When H2O adsorbed on a full inhibitor layer of benzotriazole (bound by benzotriazole → C6H4N3* + ½ H2; 4.7 per nm²) on Cu(111) (clean surface) (cell footprint 1.48 nm², gas pressure set to 10 Pa) is calculated with transition-state theory on r2SCAN+rVV10 (remark: this method missed its lab check on layers' densities and losses; includes a rearrangement of the surface), the log10 of the equilibrium site occupancy (fraction of sites) by the intact molecule at 250 °C, neglecting reactions is -7.9.
We ran transition-state theory on r2SCAN+rVV10 on (benzene)(1,3-cyclohexadiene)ruthenium adsorbed on methylated a-SiO₂ representing SiOCH, with surface densities of 2.8 nm⁻² for Si-CH₃ and 1.4 nm⁻² for OH (cell footprint 1.45 nm², gas pressure set to 10 Pa) (remark: not checked against measurements; one patch of a glass that a learned potential made; the slab may have a lower form) and found that its log10 of the equilibrium site occupancy (fraction of sites) by the intact molecule at 250 °C, neglecting reactions is -7.2.
When isopropoxodimethylaluminium adsorbed on a full inhibitor layer of (dimethylamino)trimethylsilane (bound by SiMe3(NMe2) → SiC5H14N* + ½ H2; 1.9 per nm²) on Ru(0001) (clean surface) (cell footprint 1.57 nm², gas pressure set to 10 Pa) is calculated with transition-state theory on optB88-vdW//r2SCAN+rVV10 (remark: not checked against measurements; the inhibitors move aside, over an unknown barrier; with estimated vibrations), the log10 of the equilibrium site occupancy (fraction of sites) by the intact molecule at 250 °C, neglecting reactions is -4.4.
When tetrakis(dimethylamido)molybdenum adsorbed on Si(100)-(2×1), with one H on each dimer atom (1.18 nm² cell, gas at 10 Pa) is calculated with transition-state theory on r2SCAN+rVV10 (remark: not checked against measurements; an electron probably moves on adsorption), the log10 of the equilibrium site occupancy (fraction of sites) by the intact molecule at 250 °C, neglecting reactions is -8.3.
We ran transition-state theory on r2SCAN+rVV10 on tetrakis(dimethylamido)hafnium adsorbed on a full inhibitor layer of acetylacetone (enol) (bound by Hacac + OH* → C5H7O2* + H2O; 2.0 per nm²), less one molecule per cell, on amorphous TiO2 with 4.1 OH per nm² (1.46 nm² cell, gas at 10 Pa) (remark: not checked against measurements; one patch of a glass that a learned potential made; with estimated vibrations) and found that its log10 of the equilibrium site occupancy (fraction of sites) by the intact molecule at 250 °C, neglecting reactions is -3.5.
When tetrakis(tert-butoxo)hafnium adsorbed on non-crystalline Ta₂O₅ with 4.7 surface OH groups per square nanometer (cell footprint 1.27 nm², gas pressure set to 10 Pa) is calculated with transition-state theory on rev-vdW-DF2//r2SCAN+rVV10 (remark: not checked against measurements; crowded by its periodic images; one patch of a glass that a learned potential made; the slab has a lower form), the log10 of the equilibrium site occupancy (fraction of sites) by the intact molecule at 250 °C, neglecting reactions is -0.2.
When tricarbonyl(2,3-dimethylbutadiene)ruthenium adsorbed on a full inhibitor layer of aniline (bound by aniline → C6H6N* + ½ H2; 4.5 per nm²) on clean TiN(100) surface (cell footprint 1.78 nm², gas pressure set to 10 Pa) is calculated with transition-state theory on rev-vdW-DF2//r2SCAN+rVV10 (remark: not checked against measurements; its electronic state is in doubt; with estimated vibrations), the log10 of the equilibrium site occupancy (fraction of sites) by the intact molecule at 250 °C, neglecting reactions is -11.8.
We ran transition-state theory on rev-vdW-DF2//r2SCAN+rVV10 on Mo(CO)6 adsorbed on a full inhibitor layer of butyl(dimethylamino)dimethylsilane (bound by SiMe2(nBu)(NMe2) + H* → SiC6H15* + C2H7N; 2.7 per nm²) on non-crystalline Al₂O₃ with 7.2 surface OH groups per square nanometer (cell footprint 1.11 nm², gas pressure set to 10 Pa) (remark: not checked against measurements; one patch of a glass that a learned potential made; the slab has a lower form; with estimated vibrations) and found that its log10 of the equilibrium site occupancy (fraction of sites) by the intact molecule at 250 °C, neglecting reactions is -9.6.
When (cyclopentadienyl)trimethoxohafnium adsorbed on a-Si₃N₄ surface bearing 4.3 NH₂ groups and 4.3 NH groups per nm² (cell footprint 1.16 nm², gas pressure set to 10 Pa) is calculated with transition-state theory on r2SCAN+rVV10 (remark: not checked against measurements; one patch of a glass that a learned potential made; the slab has a lower form), the log10 of the equilibrium site occupancy (fraction of sites) by the intact molecule at 250 °C, neglecting reactions is -7.1.
We ran transition-state theory on optB88-vdW//r2SCAN+rVV10 on tricarbonyl(trimethylenemethane)ruthenium adsorbed on a full inhibitor layer of (dimethylamino)trimethylsilane (bound by SiMe3(NMe2) → SiC5H14N* + ½ H2; 2.0 per nm²), less one molecule per cell, on bare Mo(110) (1.54 nm² cell, gas at 10 Pa) (remark: not checked against measurements; the adsorbed molecule has taken so much charge that it has all but reacted; with estimated vibrations) and found that its log10 of the equilibrium site occupancy (fraction of sites) by the intact molecule at 250 °C, neglecting reactions is 0.0.
We ran transition-state theory on r2SCAN+rVV10 on bis(ethylbenzene)molybdenum adsorbed on a full inhibitor layer of ethanol (bound by EtOH → C2H5O* + ½ H2; 6.7 per nm²), less one molecule per cell, on W(110) (clean surface) (cell footprint 1.48 nm², gas pressure set to 10 Pa) (remark: not checked against measurements; a better pose may have been missed; the reference layer relaxed to a lower form; with estimated vibrations) and found that its log10 of the equilibrium site occupancy (fraction of sites) by the intact molecule at 250 °C, neglecting reactions is -10.5.
When HfCl4 adsorbed on a full inhibitor layer of butanal (bound by butanal + H* → C4H9O*; 3.0 per nm²) on hydroxylated m-ZrO₂(-111) slab carrying 4.5 bridging OH per nm² (cell footprint 1.33 nm², gas pressure set to 10 Pa) is calculated with transition-state theory on ωB97M-V//r2SCAN+rVV10 (remark: not checked against measurements; with estimated vibrations), the log10 of the equilibrium site occupancy (fraction of sites) by the intact molecule at 250 °C, neglecting reactions is 0.0.
When isopropanol adsorbed on non-crystalline HfO₂ with 6.7 surface OH groups per square nanometer (cell footprint 1.19 nm², gas pressure set to 10 Pa) is calculated with transition-state theory on ωB97M-V//r2SCAN+rVV10 (remark: not checked against measurements; one patch of a glass that a learned potential made), the log10 of the equilibrium site occupancy (fraction of sites) by the intact molecule at 250 °C, neglecting reactions is -1.3.
When tricarbonyl(trimethylenemethane)ruthenium adsorbed on a full inhibitor layer of bis(dimethylamino)dimethylsilane (bound by SiMe2(NMe2)2 + H* → SiC4H12N* + C2H7N; 1.9 per nm²) on amorphous RuO₂ film on Ru(0001) bearing 3.8 OH/nm² (model of the native oxide on Ru) (cell footprint 1.57 nm², gas pressure set to 10 Pa) is calculated with transition-state theory on r2SCAN+rVV10 (remark: not checked against measurements; one patch of a glass that a learned potential made; with estimated vibrations), the log10 of the equilibrium site occupancy (fraction of sites) by the intact molecule at 250 °C, neglecting reactions is -8.1.